Simulation summary

Formula; Space group; Functional; Result; lab value
rhombohedral Mg6Sc; R-3m; r2SCAN; "ρ_calc 2.00 g/cc; decomposition energy (negative if stable) 26 meV per atom; cohesive energy (E_coh) 2.04 eV atom⁻¹; density of states at the Fermi level 0.61 per eV per atom"; -
schafarzikite-type MgSb2O4; -; r2SCAN; "ρ_calc 5.11 g/cc; decomposition energy (negative if stable) -53 meV per atom; cohesive energy (E_coh) 4.51 eV atom⁻¹"; density 5.09 g/cm³
tetragonal SrBrCl; P4/nmm; r2SCAN; "ρ_calc 3.92 g/cc; decomposition energy (negative if stable) 40 meV per atom; cohesive energy (E_coh) 4.09 eV atom⁻¹"; -
monoclinic MgLuF5; C2/c; r2SCAN; "ρ_calc 5.13 g/cc; decomposition energy (negative if stable) 45 meV per atom; cohesive energy (E_coh) 5.60 eV atom⁻¹"; -